Computed values

According to r2SCAN+SOC, CuAlSnS4 (I-4, tetragonal) has a theoretical bandgap energy of 1.44 eV.

According to DFT-HSE06, WCu4Al3 (P4/mmm) (remark: doubtful: it relaxed to a cell whose proportions differ from the given one's by over 8%) has a theoretical bandgap energy of 0.00 eV.

According to GW (G0W0@r2SCAN), Cs2CaCd2Te4 (C2/m, monoclinic) has a theoretical bandgap energy of 2.82 eV.

According to HSE12s+SOC, WMoRuPt (Pmmm, orthorhombic) has a theoretical bandgap energy of 0.00 eV.

At the TPSSh level, HfRuI4Br2 (C2/m) shows a theoretical bandgap energy of 2.19 eV.

At the DFT-PBEsol level, TiAu2 (I4/mmm) (+2.4% biaxial strain in the (100) plane) shows a theoretical bandgap energy of 0.00 eV.

At the WC level, K2Li4LaAcAs4 (C2/m, monoclinic) shows a theoretical bandgap energy of 1.00 eV.

At the SOGGA11 level, PbSn3SeS3 (Amm2, orthorhombic) shows a theoretical bandgap energy of 0.00 eV.

According to HSE12s, Eu2CdBi2 (Cmc21, orthorhombic) (remark: doubtful: it relaxed to a cell whose proportions differ from the given one's by over 8%) has a theoretical bandgap energy of 0.37 eV.

At the RS-DDH level, BaSi4O9 (P-6c2) shows a theoretical bandgap energy of 8.00 eV.

At the DFT-HSE06 level, RhNiAg4 (Pmmm, orthorhombic) (using the RhPdAg4 cell parameters) shows a theoretical bandgap energy of 0.00 eV.

At the HSE12+SOC level, BaMgGe (P4/nmm) shows a theoretical bandgap energy of 0.00 eV.

According to HSE12s, MgCdInBi (Pmmm) has a theoretical bandgap energy of 0.00 eV.

Experiment gives TaGe2 (C40, P6222) at ambient pressure a band gap of 0 eV (a metal, no gap). At the DFT (LDA) level, tantalum digermanide (P6222, hexagonal) (under 15 GPa) shows a theoretical bandgap energy of 0.00 eV.

According to M06-SX, kyawthuite (SbBiO4) has a theoretical bandgap energy of 4.23 eV.

According to HSE06+D3(BJ), ZrTiSnS6 (P3m1) (-2% uniaxial strain along [11-20]) has a theoretical bandgap energy of 1.00 eV.